Computed values

MnPd₉Zn₂ (P4/mmm, no. 123)
functional: r²SCAN
modulus of rigidity: 44.7 GPa
tensile modulus: 123 GPa
Poisson coefficient: 0.38
mass density: 10.8 g/cm^3
bulk modulus B: 167 GPa
universal anisotropy index (5G_V/G_R + K_V/K_R − 6): 1.7

ZrCo₅Ga₇ (Imm2, no. 44)
functional: r²SCAN
modulus of rigidity: 77.5 GPa
tensile modulus: 197 GPa
Poisson coefficient: 0.27
mass density: 8.24 g/cm^3
bulk modulus B: 142 GPa
universal anisotropy index (5G_V/G_R + K_V/K_R − 6): 0.07

Sc₆Co₅Cu (Immm, no. 71)
functional: r²SCAN
modulus of rigidity: 61.0 GPa
tensile modulus: 151 GPa
Poisson coefficient: 0.24
mass density: 5.48 g/cm^3
bulk modulus B: 95.6 GPa
universal anisotropy index (5G_V/G_R + K_V/K_R − 6): 0.00

Zr4Rh3Pt (Pm)
functional: r²SCAN
modulus of rigidity: 40.6 GPa
tensile modulus: 113 GPa
Poisson coefficient: 0.38
mass density: 9.83 g/cm^3
bulk modulus B: 156 GPa
universal anisotropy index (5G_V/G_R + K_V/K_R − 6): 1.1